compound & space group & theory & wave-like tunneling fraction of κL at 300 K from the Boltzmann transport equation with HSE06 [%] & HSE06 mean relative line width of the phonon modes at 300 K from the Peierls-Boltzmann equation [%] \\
\hline
LiY2TlO & No. 123 & Boltzmann equation in the hybrid HSE06 & 2.71 & 2.93 \\